First-principles data

At the r2SCAN+rVV10 level, one CH4 molecule in densified amorphous SiO2 (at one cell's lowest site, centred 2.84 Å from the nearest atom of the undisturbed glass, closest contact H to O 2.25 Å) (remark: not checked against measurements; the glass is a bond-switching model) shows a solution energy (relative to the free gas, negative if bound) of 0.11 eV and a solution-energy zero-point correction ΔE_ZPE of 0.11 eV.
At the RPBE on r2SCAN geometries level, Si-site Au (Au(Si)) in tungsten disilicide (WSi2) in I4/mmm (rich limits set by the pure elements or spontaneous vacancies, ignoring other compounds) (remark: not checked against measurements; may not be converged with the cell's size) shows a solution energy of Au under W-rich conditions, relative to bulk Au of 1.95 eV and a solution energy of Au under Si-rich conditions, relative to bulk Au of 2.40 eV.
According to PBE0-D3(BJ) on r2SCAN+rVV10 geometries, one triplet O2 molecule in amorphous Si28B24N54C8H10 cell representing SiBCN with 8 at.% H (at one cell's lowest site, centred 2.66 Å from the nearest atom of the undisturbed glass, closest contact O to H 2.27 Å) (remark: not checked against measurements; the glass is a bond-switching model; the search can miss sites where the gas takes an electron or reacts; another electronic state may be lower; a lower site may be missing) has a solution energy (relative to the free gas, negative if bound) of -0.10 eV.
At the PBEsol on r2SCAN geometries level, Au_i in amorphous Pd78Cu6Si16 (relaxed from the largest voids, mean over sites) (remark: not checked against measurements; a learned potential made the glass) shows a solution energy relative to bulk Au of 0.55 eV.
At the r2SCAN+rVV10 level, one CO molecule in a-SiCN:H with 21 at.% H (modeled as Si46N32C26H28) (at one cell's lowest site, centred 2.35 Å from the nearest atom of the undisturbed glass, closest contact C to H 2.28 Å) (remark: not checked against measurements; the glass is a bond-switching model; for the intact gas, which may also react with the glass) shows a solution energy (relative to the free gas, negative if bound) of -0.20 eV and a solution-energy zero-point correction ΔE_ZPE of 0.04 eV.
According to optB86b-vdW on r2SCAN geometries, W on Ni's site in NiAl in Pm-3m (remark: not checked against measurements) has a W impurity formation energy, referenced to bulk W and bulk Ni of 2.58 eV.
At the PBEsol on r2SCAN geometries level, one In interstitial in organosilicate glass (SiCOH) with one CH3 per Si (charge +1, Fermi level at mid-gap, mean over cells' lowest sites) (remark: not checked against measurements; the glass is a bond-switching model) shows a solution energy relative to bulk In of 1.32 eV and a solution energy relative to a free In atom of -1.40 eV.
At the r2SCAN+rVV10 level, one NH3 molecule in amorphous porous organosilicate (SiCOH) with a 2:3 molar ratio of methyl groups to silicon (Si27C18O45H54 structural model) (at one cell's lowest site, centred 2.47 Å from the nearest atom of the undisturbed glass, closest contact H to O 2.39 Å) (remark: not checked against measurements; the glass is a bond-switching model) shows a solution energy (relative to the free gas, negative if bound) of -0.38 eV and a solution-energy zero-point correction ΔE_ZPE of 0.05 eV.
At the RPBE on r2SCAN geometries level, Ru_i in amorphous NbN (relaxed from the largest voids, mean over sites) (remark: not checked against measurements; a learned potential made the glass; the glass settled further at some sites) shows a solution energy relative to bulk Ru of 0.63 eV.
According to r2SCAN on r2SCAN+rVV10 geometries, one N2 molecule in amorphous silicon oxycarbide with 9% C and no H (modelled as Si42C10O64) (at one cell's lowest site, centred 3.24 Å from the nearest atom of the undisturbed glass, closest contact N to O 3.20 Å) (remark: not checked against measurements; the glass is a bond-switching model; for the intact gas, which may also react with the glass) has a solution energy (relative to the free gas, negative if bound) of -0.08 eV.
At the PBE0-D3(BJ) on r2SCAN+rVV10 geometries level, one Ar atom in amorphous Ta2O5 (at one cell's lowest site, centred 2.82 Å from the nearest atom of the undisturbed glass, closest contact Ar to O 2.92 Å) (remark: not checked against measurements; a learned potential made the glass) shows a solution energy (relative to the free gas, negative if bound) of 0.04 eV.
At the optB86b-vdW on r2SCAN geometries level, Co on a lattice site (Co(Rh)) in rhodium (Rh) in Fm-3m (remark: not checked against measurements) shows a solution energy of Co relative to bulk Co of 0.31 eV.